{"compound": "orthorhombic CuLiSi", "space_group": "Pnma", "method": "r2SCAN", "polarization contrast in reflectance at 532 nm [points]": 15}
{"compound": "tetragonal BaN4", "space_group": "I4/mmm", "system": "wavelength: 532, thickness: 10", "method": "PBEsol", "polarization contrast in reflectance at 532 nm [points]": 26}